Calculations on Ti3WNi2 (P4/mmm) with PBEsol yield a lowest optical phonon at the zone centre (negative if imaginary) of 93.97 cm⁻¹.
Calculations on Pt₂CuGa (Cmmm) with PBEsol yield a Poisson's ratio (Hill average) of 0.352, a longitudinal speed of sound in a polycrystal of 4.463 km/s, a transverse speed of sound in a polycrystal of 2.133 km/s and an elastic Debye temperature of 297.7 K.
Calculations on Ba₃SnS₄ (Pmm2) (6 GPa) with GLLB-SC yield a calculated band gap of 1.76 eV.
Calculations on Mg5Ag (R32) (on the lattice of Mg5In) with LAK yield a density of states within about 0.2 eV of the Fermi level of 0.289 states/eV per atom.
Calculations on ScGa₂AlN₄ (P4̄2m) (-0.8% biaxial strain parallel to (100)) with PET-OMat-S (machine-learned potential) yield a volume of 12.1 Å³ per atom.
With r2SCAN, we obtain for B19 MoIr (Pmma) (+2% biaxial strain parallel to (001)) a density of states within about 0.2 eV of the Fermi level of 0.658 states/eV per atom, a mean Fermi velocity of 5.865 10⁵ m/s, an energy relative to the unstrained cell of 24.41 meV/atom and a mean in-plane stress, positive in tension of 12.58 GPa.
With r2SCAN, we obtain for Zr₂TiSSe₅ (Cm) (remark: doubtful: it includes the strain energy of another functional's geometry) a formation energy of -1.51 eV per atom.
Calculations on Ga₂Al₃Bi₅ (I4̄m2) with LDA yield a bulk modulus of 47 GPa.